BaPt (space group P63/mmc) / PBEsol+SOC / ħω_p: 2.0 eV / root-mean-square Fermi velocity: 0.45 ×10⁶ m/s / N(EF) for both spins: 0.23 per eV per atom / λep: 0.13 / electron–phonon transport coupling constant λtr: 0.13 / median phonon energy weighted by α_tr²F(ω)/ω: 7.3 meV